Calculated properties

RPBE+D3(BJ) run on ordered Cs0.75K0.25Cl0.5I0.5 (I4/mmm) (remark: doubtful: it includes the strain energy of another functional's geometry) finished: energy of mixing from K2ClI and Cs2ClI in the P4/mmm structure = 33.08 meV/atom